Ta3W [P4/nmm], (111) surface / r²SCAN / surface energy per unit area: 2.95 J m-2
K3TlSc2S6 [C2/m, no. 12] / HSE / calculated E_gap: 2.06 eV